Q: What does r2SCAN give for an In atom (neighbours O at 2.09, 2.12, 2.19, 2.21, 2.26 and 2.31 Å; nearest metal In at 3.16 Å; 2.73 Å from the defect) at interstitial H (charge +1; as a hydroxyl; nearest metals In at 2.5 Å, Ga at 2.6 Å, In at 2.7 Å, In at 2.7 Å and In at 2.8 Å) in In-Ga-Zn oxide (amorphous, 3:1:1 metal atomic ratio) (remark: such values missed their lab check, which had only other elements; a learned potential made the glass)?
A: The ¹¹⁵In quadrupolar coupling constant C_Q is 185 MHz and the asymmetry parameter of the nuclear quadrupole interaction is 0.64.

Task: estimate the PBE0-D3(BJ) result for the gas-phase reaction ZrCl4(NH3) → ZrCl4 + NH3 (remark: not checked against measurements).
Answer: BDE at 298 K 90.8 kJ/mol and entropy of reaction, ΔS_rxn (T = 298 K, P = 1 bar) 132 J/(mol K)

Q: What does LAK on r2SCAN geometries give for an O atom (bonded to 2 In and 1 Zn at 1.87 to 2.05 Å) in am-InGaZnO4 (sample 5, generated by quenching, no defect introduced) (remark: such values missed their lab check; a learned potential made the glass)?
A: The electric quadrupole coupling constant C_Q of the O-17 nucleus is 4.40 MHz.

Task: estimate the optB88-vdW//r2SCAN+rVV10 result for the reaction O-H* + TaCl5 → O-TaCl4* + HCl at a full inhibitor layer of (dimethylamino)trimethylsilane (bound by SiMe3(NMe2) + H* → SiC3H9* + C2H7N; 2.8 per nm²) on amorphous SiO2 with 4.1×10¹⁴ OH/cm² (cell footprint 1.45 nm²) (remark: not checked against measurements; one patch of a glass that a learned potential made; the slab has a lower form).
Answer: transition-state level, with the zero of energy at the separated reactants 1.46 eV, energy barrier with respect to the adsorbed state 2.19 eV, change in transition-state energy on inhibition, inhibited minus uninhibited, most favourable site on each surface 1.94 eV, ΔEr for forming the adsorbed products from the non-interacting reactants 0.21 eV and reaction energy including product desorption, relative to the separated reactants 0.46 eV

Q: What does r2SCAN give for substitutional Te at the Σ5(210)[001] symmetric tilt grain boundary in fcc Cu (0.14 nm² of boundary per Te atom, tensile test along the boundary normal at T = 0 K, in-plane lattice constants held fixed, 30-site bicrystal, shortest in-plane dimension 3.6 Å, boundary separation 12 Å) (remark: not checked against measurements)?
A: The last normal stress before it first gives way is 6.8 GPa.

Task: estimate the rev-vdW-DF2 result for NH3 adsorbed on the Rh(111) surface with 1.9 preadsorbed Cp ligands per nm² (1.57 nm² of surface per periodic cell).
Answer: closest N(ads)–Rh(surf) contact 2.14 Å and d(N–H) in the adsorbate 1.02 Å

Task: estimate the ωB97M-V//ωB97X-D3(BJ) result for gaseous AlMe2 (name: dimethylaluminium) (remark: not checked against measurements).
Answer: VIE 6.86 eV, vertical electron affinity 0.62 eV, adiabatic electron affinity (AEA) 0.93 eV and E(neutral) − E(anion) at the anion's equilibrium geometry 1.14 eV

Q: What does LC-ωPBE-D3(BJ)/SMD//B3LYP-D4 give for the wet-etch reaction in which aqueous HF2⁻ breaks the Si-Si bond of silicon modeled as a Si(SiH3)F2-SiH3 cluster (associative pathway, 3 additional explicit waters, etchant concentration 1 mol/L) (remark: this method missed its lab check)?
A: The Gibbs free energy of activation ΔG‡ at 25 °C for the greatest climb from the reactants or any previously reached minimum is 84.2 kJ/mol and the log10 of the Eyring rate constant per bond (s⁻¹) at 25 °C and 1 M etchant is -2.0.